With GGA-PBE, we obtain for CoWP (0 1 0) (space group Pnma) (d_slab = 3.8 Å) a DOS within ~0.2 eV of EF of 1.048 states/eV per atom. Calculations on a (110) film of CoFe (about 8 Å thick) with RPBE yield a DOS within ~0.2 eV of EF of 0.605 states/eV per atom, a spin polarization ratio near the Fermi energy of -55.34 % and a largest on-site spin moment of 2.901 Bohr magnetons. With LDA, we obtain for MnNiO2 (1 1 0) (space group P4/mmm) (d_slab = 8.7 Å) (remark: not the ground state; doubtful) a DOS within ~0.2 eV of EF of 0.830 states/eV per atom and a spin polarization ratio near the Fermi energy of -25.77 %. Calculations on FeB-type TiSi with LDA yield a DOS within ~0.2 eV of EF of 0.293 states/eV per atom. With r²SCAN, we obtain for Au9HgSn2 (1 0 0) (space group C2) (d_slab = 4.4 Å) (remark: doubtful) a DOS within ~0.2 eV of EF of 0.262 states/eV per atom. With GGA-PBEsol, we obtain for the (001) surface of rock-salt ZrN (space group Fm-3m) (15.9 Å film) a DOS within ~0.2 eV of EF of 0.339 states/eV per atom. Calculations on pyrite CuS2 (0 0 1) (d_slab = 5.7 Å) with r2SCAN+rVV10 yield a DOS within ~0.2 eV of EF of 0.809 states/eV per atom. With PW91, we obtain for bcc In (1 1 0) (d_slab = 10.5 Å) (remark: doubtful) a DOS within ~0.2 eV of EF of 0.466 states/eV per atom. With r2SCAN+D3(BJ), we obtain for the (010) surface of Ta2NbWMo2 (space group Cmm2) (4.6 Å film) a DOS within ~0.2 eV of EF of 1.177 states/eV per atom. With GGA-PBEsol, we obtain for TiCrN2 (space group P4/mmm) a DOS within ~0.2 eV of EF of 0.407 states/eV per atom, an average band velocity magnitude at EF of 4.840 10⁵ m/s, a spin polarization ratio near the Fermi energy of 6.46 % and a largest on-site spin moment of 2.018 Bohr magnetons. Calculations on a sheet of YCBr (space group C2/m) (layer count 2) with vdW-DF-cx yield a DOS within ~0.2 eV of EF of 0.263 states/eV per atom. Calculations on Ti2CN (11-20) (space group R-3m) (d_slab = 4.5 Å) with r²SCAN yield a DOS within ~0.2 eV of EF of 0.372 states/eV per atom. Calculations on a sheet of PtTe (space group R-3m) (3 layers) with LDA yield a DOS within ~0.2 eV of EF of 0.492 states/eV per atom. With GGA-PBEsol, we obtain for rocksalt ScN (0 0 1) (space group Fm-3m) (d_slab = 11.3 Å) a DOS within ~0.2 eV of EF of 0.015 states/eV per atom. Calculations on the (100) surface of Mg4PdZn (space group C2/m) (15.2 Å film) with GGA-PBE yield a DOS within ~0.2 eV of EF of 0.313 states/eV per atom. Calculations on a sheet of TaSSe (space group P21/m) (layer count 3) with PBE+D3(BJ) yield a DOS within ~0.2 eV of EF of 0.482 states/eV per atom. Calculations on a sheet of HfTaSe4 (space group P2/m) (layer count 3) with optB88-vdW yield a DOS within ~0.2 eV of EF of 0.382 states/eV per atom. Calculations on V2WTi (1 1 0) (space group Fm-3m) (d_slab = 6.5 Å) with GGA-PBEsol yield a DOS within ~0.2 eV of EF of 1.577 states/eV per atom. With GGA-PBE, we obtain for a (001) film of TiGeSi (slab thickness of about 9 Å, indexed in the ordered cell, Ge atoms nearest the surface replaced with Pd) a DOS within ~0.2 eV of EF of 0.652 states/eV per atom. With GGA-PBE, we obtain for TaVC (11-20) (space group P3m1) (d_slab = 4.5 Å) a DOS within ~0.2 eV of EF of 0.908 states/eV per atom. Calculations on Fe2CoNi (1 1 0) (space group Pmmm) (d_slab = 8.2 Å) with GGA-PBEsol yield a DOS within ~0.2 eV of EF of 1.176 states/eV per atom, a spin polarization ratio near the Fermi energy of -68.28 % and a largest on-site spin moment of 2.840 Bohr magnetons. Calculations on CoNiSi4 (11-20) (space group R-3m) (d_slab = 3.8 Å) with GGA-PBEsol (remark: doubtful) yield a DOS within ~0.2 eV of EF of 0.498 states/eV per atom. With PBE+D2, we obtain for 1T-TiSe2 a DOS within ~0.2 eV of EF of 0.297 states/eV per atom and an average band velocity magnitude at EF of 3.805 10⁵ m/s. With optB88-vdW, we obtain for tetragonal WSi2 (1 0 0) (d_slab = 4.8 Å) a DOS within ~0.2 eV of EF of 0.867 states/eV per atom. Calculations on AuCu2Sn (0 0 1) (space group Cmcm) (d_slab = 8.8 Å) with GGA-PBE (remark: doubtful) yield a DOS within ~0.2 eV of EF of 0.317 states/eV per atom. With GGA-PBEsol, we obtain for a (0 0 1)-oriented surface of VO2(R) (d_slab = 7.0 Å) a DOS within ~0.2 eV of EF of 0.473 states/eV per atom, a spin polarization ratio near the Fermi energy of 81.03 % and a largest on-site spin moment of 0.913 Bohr magnetons. With GGA-PBE, we obtain for Hf2RuNi (1 1 0) (space group P4/mmm) (d_slab = 4.5 Å) a DOS within ~0.2 eV of EF of 0.666 states/eV per atom. Calculations on AlIn (1 0 1) (space group P4/mmm) (d_slab = 5.1 Å) with LDA yield a DOS within ~0.2 eV of EF of 0.615 states/eV per atom. With GGA-PBEsol, we obtain for LaPd2In (space group P63/mmc) a DOS within ~0.2 eV of EF of 0.526 states/eV per atom. With GGA-PBE, we obtain for fluorite-type AuGa2 (1 1 0) (d_slab = 11.0 Å) (remark: doubtful) a DOS within ~0.2 eV of EF of 0.373 states/eV per atom. With GGA-PBEsol, we obtain for AuIn2 (1 1 0) (space group Fm-3m) (d_slab = 9.2 Å) (remark: doubtful) a DOS within ~0.2 eV of EF of 0.394 states/eV per atom. With GGA-PBE, we obtain for TaWGe2Si2 (0 1 0) (space group Amm2) (d_slab = 9.3 Å) a DOS within ~0.2 eV of EF of 0.588 states/eV per atom.